Computed values

Calculations on a neutral H interstitial (H$_\text{i}$) in YIn$_2$AlO$_6$ [R3] (40-atom cell, from the pure elements) with RPBE (remark: doubtful: it includes the strain energy of another functional's geometry) yield a formation energy E$_f$ of 2.0 eV.